Computed values

Task: estimate the r2SCAN+rVV10 result for PdBrCl (space group P21).
Answer: volume per atom 24 Å³/atom

Task: estimate the DFT-r2SCAN result for FePd5Si (space group P4/mmm).
Answer: volume per atom 15 Å³/atom

Q: What does r2SCAN+rVV10 give for AgMnTe2 (space group Fd-3m, cubic)?
A: The volume per atom is 24 Å³/atom.

Q: What does DFT-r2SCAN give for MoIrSi (space group Pnma, orthorhombic) (nonmagnetic calculation)?
A: The calculated band-gap energy is 0.0 eV.

Task: estimate the DFT-PBE result for α-quartz GeO2.
Answer: density ρ 4.02 g/cm3, signed distance to the hull of all other phases (positive above) 6 meV atom⁻¹ and crystal binding energy relative to isolated atoms 4.91 eV atom⁻¹
In the lab, GeO2 (P3121) shows a density of 4.228 g/cm³ (α-quartz type, 298 K) and a cohesive energy of 4.9094 eV per atom (hexagonal, 0 K).

Task: estimate the r2SCAN+rVV10 result for LiTaOF4 (space group C2/m, monoclinic).
Answer: density ρ 5.21 g/cm3, signed distance to the hull of all other phases (positive above) 28 meV atom⁻¹ and crystal binding energy relative to isolated atoms 5.71 eV atom⁻¹

Task: estimate the r2SCAN+rVV10 result for Ba2GaSnN (space group P21/m).
Answer: density ρ 5.46 g/cm3, signed distance to the hull of all other phases (positive above) -8 meV atom⁻¹, crystal binding energy relative to isolated atoms 3.95 eV atom⁻¹ and Fermi-level density of states 0.07 per eV per atom

Q: What does r2SCAN+U+rVV10 give for 3R-AgFeO2?
A: The maximum local magnetic moment is 3.99 μ_B and the magnetization is 0.00 T.